DFT results

## La₂Mn₂C₂N (space group C2/m, no. 12)
r²SCAN results
quadrupole coupling size (N): 0.211 MHz
highest NQR line (N): 0.198 MHz